Relaxed structures from a DFT study of the reaction Co(tmeda)Cl2* → Co(CH3N(CH3)CH2CHN(CH3)CH3)Cl2* + H* on Si-terminated CoSi2(111) precovered with 6.1 I per nm²

They can include metastable forms and reference structures, such as a clean host or a free molecule. Learned potentials proposed many of the starting structures, and made any amorphous part.

A slab (Co48I9Si96), relaxed in rev-vdW-DF2 with the first 72 atoms held:
153
Lattice="13.1029 0 0 -6.5515 11.3475 0 0 0 32.5" pbc="T T F"
Si 4.368 0 6
Si 10.919 0 6
Si 1.092 1.891 6
Si 7.643 1.891 6
Si -2.184 3.783 6
Si 4.368 3.783 6
Si 1.092 5.674 6
Si 7.643 5.674 6
Si -2.184 7.565 6
Si 4.368 7.565 6
Si -5.46 9.456 6
Si 1.092 9.456 6
Co 2.184 0 6.772
Co 8.735 0 6.772
Co -1.092 1.891 6.772
Co 5.46 1.891 6.772
Co 2.184 3.783 6.772
Co 8.735 3.783 6.772
Co -1.092 5.674 6.772
Co 5.459 5.674 6.772
Co -4.368 7.565 6.772
Co 2.184 7.565 6.772
Co -1.092 9.456 6.772
Co 5.459 9.456 6.772
Si 0 0 7.544
Si 6.551 0 7.544
Si 3.276 1.891 7.544
Si 9.827 1.891 7.544
Si 0 3.783 7.544
Si 6.551 3.783 7.544
Si -3.276 5.674 7.544
Si 3.276 5.674 7.544
Si 0 7.565 7.544
Si 6.551 7.565 7.544
Si -3.276 9.456 7.544
Si 3.276 9.456 7.544
Si 2.184 0 9.088
Si 8.735 0 9.088
Si -1.092 1.891 9.088
Si 5.46 1.891 9.088
Si 2.184 3.783 9.088
Si 8.735 3.783 9.088
Si -1.092 5.674 9.088
Si 5.459 5.674 9.088
Si -4.368 7.565 9.088
Si 2.184 7.565 9.088
Si -1.092 9.456 9.088
Si 5.459 9.456 9.088
Co 0 0 9.861
Co 6.551 0 9.861
Co 3.276 1.891 9.861
Co 9.827 1.891 9.861
Co 0 3.783 9.861
Co 6.551 3.783 9.861
Co -3.276 5.674 9.861
Co 3.276 5.674 9.861
Co 0 7.565 9.861
Co 6.551 7.565 9.861
Co -3.276 9.456 9.861
Co 3.276 9.456 9.861
Si 4.368 0 10.633
Si 10.919 0 10.633
Si 1.092 1.891 10.633
Si 7.643 1.891 10.633
Si -2.184 3.783 10.633
Si 4.368 3.783 10.633
Si 1.092 5.674 10.633
Si 7.643 5.674 10.633
Si -2.184 7.565 10.633
Si 4.368 7.565 10.633
Si -5.46 9.456 10.633
Si 1.092 9.456 10.633
Si 0.002 0.007 12.174
Si 6.575 0.009 12.165
Si 3.268 1.909 12.167
Si 9.852 1.895 12.168
Si -0.003 3.796 12.171
Si 6.547 3.788 12.173
Si 3.266 5.685 12.171
Si 9.816 5.662 12.172
Si 6.537 7.547 12.17
Si 0.002 7.564 12.177
Si -3.29 9.441 12.166
Si 3.294 9.462 12.171
Co 7.673 1.902 12.94
Co -2.196 7.556 12.946
Co 7.625 9.438 12.942
Co 1.109 9.466 12.944
Co -2.179 11.344 12.874
Co 10.935 0.008 12.986
Co 1.089 1.912 12.958
Co -2.181 3.786 12.988
Co 4.353 3.799 12.957
Co 1.09 5.677 12.991
Co 7.632 5.668 12.987
Co 4.364 7.566 12.987
Si 5.465 1.889 13.643
Si -4.362 11.343 13.644
Si 8.75 0.008 13.712
Si -1.075 1.9 13.74
Si 2.182 3.788 13.746
Si 8.738 3.784 13.734
Si -1.098 5.687 13.722
Si 5.445 5.666 13.739
Si 2.176 7.577 13.721
Si 8.724 7.557 13.712
Si -1.088 9.454 13.659
Si 5.459 9.455 13.733
Si -2.179 11.329 15.119
Si 1.139 1.862 15.234
Si 7.648 1.873 15.209
Si 4.36 3.723 15.233
Si -2.22 7.594 15.216
Si 7.648 9.438 15.211
Si 1.074 9.496 15.214
Si 10.954 0 15.258
Si -2.168 3.771 15.258
Si 7.617 5.639 15.26
Si 1.089 5.666 15.265
Si 4.359 7.542 15.258
Co 5.472 1.852 15.938
Co -4.347 11.312 15.94
Co -1.104 9.465 15.988
Co 8.725 0.043 16.074
Co -1.072 1.907 16.119
Co 2.199 3.745 16.145
Co 8.721 3.818 16.115
Co -1.113 5.714 16.084
Co 5.425 5.661 16.119
Co 2.147 7.598 16.084
Co 8.693 7.591 16.075
Co 5.425 9.482 16.115
Si -3.289 5.712 16.539
Si 3.239 9.481 16.541
Si 6.458 0.002 16.62
Si 3.356 1.746 16.64
Si 9.834 1.905 16.552
Si 6.506 3.683 16.594
Si 0.016 3.801 16.577
Si 3.243 5.665 16.575
Si 6.528 7.561 16.55
Si -0.059 7.653 16.559
Si -3.238 9.532 16.622
Si -6.447 11.331 16.599
I 12.341 1.251 18.716
I 8.996 3.136 18.695
I -0.754 5.114 18.702
I 5.831 5.056 18.714
I 2.486 6.983 18.701
I -3.844 7.232 18.685
I 5.875 8.898 18.695
I 2.193 10.718 18.687
I 2.602 3.038 18.751
